crystal & case & theory & remark & result \\
\hline
bare W(110) & surface W atom (bonded to H and 10 W, and to C of the adsorbate; level with the adsorbate-free surface's top heavy atom) beside intact adsorbed benzotriazole, coverage 0.88 per nm² & PBEsol ΔSCF on r2SCAN+rVV10 geometries & its lab check passed, but had no case like this & W 4f7/2 core-level binding energy relative to E$_{F}$ (calibrated against one experimental peak) 31.12 eV; ΔE$_{B}$(W 4f7/2) relative to the substrate line -0.27 eV \\
zircon-type HfSiO$_{4}$ & ($\mathrm{Ti_{Hf}}$ + $\mathrm{P_{Si}}$) complex, charge -3, spin 1, about C1 symmetry, nucleus: Hf with 8 O at 2.11 to 2.35 Å, 3.55 Å from the atom with the most spin & r2SCAN on HSE06 geometries & - & site spin magnetisation (Voronoi-cell integration) 0.008 electrons \\
transfer of one hydrogen atom from SiH$_{2}$Cl$_{2}$* to the surface, leaving SiHCl$_{2}$*, on Cl-modified NiSi(111) (Ni/Si-terminated, 6.9 preadsorbed Cl/nm²) & slab area 1.16 × 10⁻¹⁴ cm² per cell & r2SCAN+rVV10//rev-vdW-DF2 & not checked against measurements; the layer rearranges into a higher form than its reference, and a lower one may exist & ΔE$_{rxn}$ (species adsorbed separately) 0.02 eV \\
reaction Ir(EtCp)(chd)* + O* → Ir(chd)* + cyclo[C(CH2CH3)(O)CHCHCHCH]* on Ir(100) & chd: 1,3-cyclohexadiene & optB88-vdW//rev-vdW-DF2 & this method puts whole depositions too far uphill; an adsorbed state has a lower form, perhaps behind a barrier & ΔE$_{rxn}$ (species adsorbed separately) -3.34 eV \\